First-principles data

- GeBiSb3S7 [P3m1]: r2SCAN (remark: doubtful: it includes the strain energy of another functional's geometry) E_form -0.3 eV atom⁻¹